Computed values

L12 NiFe3 by r2SCAN+rVV10 (remark: doubtful: it includes the strain energy of another functional's geometry) → E_f 0.1 eV atom⁻¹
intermetallic Pt3PdFe3 (R3) by DFT (PBEsol) → E_f -0.1 eV atom⁻¹
ZrV2N3 (zirconium vanadium nitride) (P-3m1) by DFT (PBEsol) → E_f -1.4 eV atom⁻¹
TaMo2ReS8 (tantalum molybdenum rhenium sulfide) (Pmm2) by r2SCAN+D3(BJ) → E_f -1.0 eV atom⁻¹
ZrTa3Si4 (Cmc21) by MACE-MPA-0 (machine-learned potential) → E_f -0.6 eV atom⁻¹
rutile-type SiO2 by DFT (PBE) → E_f -2.6 eV atom⁻¹; vs observed: formation enthalpy -874.4 kJ/mol (stishovite, 298 K)
GaSb3STe5 (R3m) by PBE+D3(BJ) → E_f -0.2 eV atom⁻¹
PbTiCSn (P3m1) by DFT (PBE) → E_f 0.5 eV atom⁻¹